Calculated properties

| formula | space group | system | functional | result |
|---|---|---|---|---|
| LiOsF6 | R-3, rhombohedral | - | PET-OMat-S (machine-learned potential) | lowest zone-centre optic mode frequency (negative when imaginary) 71.28 cm⁻¹ |
| Pd7Cd | Fm-3m, cubic | under uniaxial strain of -1.2% in the [110] direction | MACE-MPA-0 (machine-learned potential) | mean atomic volume 16.0 Å³ per atom |